PBEsol run on SnGeSi₄ (P3m1, #156) finished: formation energy = 0.1 eV per atom
r²SCAN run on Zn₂PdPt₃Si₄ (C2, #5) finished: formation energy = -0.5 eV per atom
TPSS run on Sr3AsP (Pmmn) (remark: doubtful: it includes the strain energy of another functional's geometry) finished: formation energy = -1.1 eV per atom
r²SCAN run on VRh₂Pt (P4/mmm, #123) finished: formation energy = -0.5 eV per atom
LDA run on CdZnO₂ (P4̄m2, #115) finished: formation energy = -1.3 eV per atom
PET-MAD-S 1.6 (machine-learned potential) run on KBrF₆ (R3̄m, #166) finished: formation energy = -1.6 eV per atom
SOGGA run on Mg2ZnBe3As3H3 (R3) finished: formation energy = -0.1 eV per atom
r²SCAN run on Be₃Zn₅S₅Se₃ (P3m1, #156) finished: formation energy = -0.9 eV per atom